We ran r2SCAN50 on cubic CaGeO3 perovskite [Pm-3m] and found that its computed band gap is 7.17 eV. When Sc₂InGaN₄ [P2/m, No. 10] ((001)-plane biaxial strain: +0.8%) is calculated with HSE06, the computed band gap is 2.71 eV. When BaLaAgS₃ [Cmcm, No. 63] (-1.5% [001] uniaxial strain) is calculated with vdW-DF-C09, the computed band gap is 1.73 eV. We ran GLLB-SC on MgPbSnS3 [P3m1] and found that its computed band gap is 0.64 eV. We ran HISS on TlCuS [P4/nmm, No. 129] and found that its computed band gap is 0.81 eV. When Hf4AuGa [I422] is calculated with HISS, the computed band gap is 0.00 eV. We ran HSE06 on Cu₂CdGeTeSSe₂ [Cm, No. 8] and found that its computed band gap is 1.01 eV. We ran r2SCAN50 on Cs₂YbCl₄ [I4/mmm, No. 139] and found that its computed band gap is 6.92 eV.